Calculated properties

Compound & Space group & System & Functional & Remark & Result \\
\hline
ThSrBr$_6$ & #148 & - & r²SCAN & - & static permittivity 7.3 \\
H$_2$AlBr$_5$ & #1 & - & SG4 & - & computed band gap 4.37 eV \\
TiZrSb$_2$ & #166 & - & LDA & - & energy of formation -0.51 eV/atom \\
Ta2RuAl & Immm & - & r²SCAN & - & density of states within about 0.2 eV of the Fermi level 0.639 states/eV per atom; mean Fermi velocity 4.121 10⁵ m/s; Drude plasma energy (mean over directions) 4.743 eV; resistivity times mean free path, ρλ (mean over directions) 10.71 10⁻¹⁶ Ω m² \\
InPdRuMg & #216 & under biaxial strain of -2.4% in the (111) plane, other dimensions fixed & r²SCAN & - & density of states within about 0.2 eV of the Fermi level 0.370 states/eV per atom; mean Fermi velocity 6.267 10⁵ m/s; energy relative to the unstrained cell 21.42 meV/atom; mean in-plane stress, positive in tension -9.556 GPa \\
BiCa$_2$Br & #166 & +1% strain applied along the [0001] axis & LDA & without LO-TO splitting & top optical phonon 212 cm-1 \\
Ga$_3$Zn & #139 & - & LDA & - & energy of formation 0.06 eV/atom \\
LaAg2Al2 & I4/mmm & - & GGA-PBEsol & - & phonon-limited resistivity at 300 K 21.2 μΩ cm \\